Computed values

Formula	Symmetry	Method	Distance to the next valence band [eV]
AlO3Rb3	C2/m	r2SCAN	0.00